r2SCAN gives Al4Zr3C6 [R-3m] an electronic density of states near the Fermi level (within about 0.4 eV) of 0.138 states/eV per atom.
PBE gives ordered Na0.5Li0.5Si2N3 [Cm] a cell volume per atom of 10.4 Å^3/atom.
PBEsol predicts that ordered Sn0.75Ge0.25Te0.5Se0.5 [Cm] has a theoretical band gap of 0.00 eV.
PBE gives O substituting for N (site 1 of 3) in Zr6CN3 [R3] (1 in 9) a substitution energy of -1.94 eV.